DFT results

PBEsol gives a (100)-oriented Ti2Co2Cu surface (No. 127) (thickness t = 10.0 Å) a specific surface energy of 2.42 J m⁻².

HSE06 gives a (10-10)-oriented LiLaAg2P2 surface (No. 164) (thickness t = 3.7 Å) a VBM depth below vacuum of 3.75 eV.

SevenNet-l3i5 (machine-learned potential) predicts that a neutral O vacancy (site 2 of 2) in ScZn2BiO6 (R3) (40-atom cell, from the pure elements) has a formation energy of 1.98 eV.

r2SCAN predicts that Sn substituting for Ti (site 1 of 3) in Hf4Ti3CN6 (R3m) (16.7% Sn) has an average bond length at the dopant site (6 nearest neighbors) of 2.890 Å and a volume change per atom of 6.268 %.

r2SCAN+D4 gives a neutral aluminum vacancy defect (Vac_Al) in ordered CaGa0.5Al0.5 (No. 63) (32-atom supercell) a density of states N(E) averaged over approximately EF ± 0.4 eV of 0.555 states/eV per atom.

PBEsol predicts that a (101)-oriented CeCoSb2 surface (No. 129) (thickness t = 7.8 Å) (remark: doubtful) has an average nearest-neighbor distance of 2.570 Å and a shortest nearest-neighbor distance of 2.219 Å.

PBEsol predicts that indium at the platinum position (In_Pt) in fluorite-type PtSn2 (1 out of 8) (remark: doubtful) has a density of states N(E) averaged over approximately EF ± 0.4 eV of 0.477 states/eV per atom.

PET-OMat-S (machine-learned potential) gives Ti5WGe2Si2 (No. 65) (remark: without LO-TO splitting) a top zone-centre optical mode of 355 cm^-1.